* AuRh2Te4 [C2/m]: DFT-r2SCAN wavelength of the reflectance dip 720 nm, reflectance at the dip 52 %
* YRuB [P-6m2]: DFT-r2SCAN wavelength of the reflectance dip 520 nm, reflectance at the dip 50 %
* Cu3SeS [Ama2]: DFT-r2SCAN wavelength of the reflectance dip 660 nm, reflectance at the dip 8 %
* Cu8As2P [Immm]: DFT-r2SCAN wavelength of the reflectance dip 430 nm, reflectance at the dip 41 %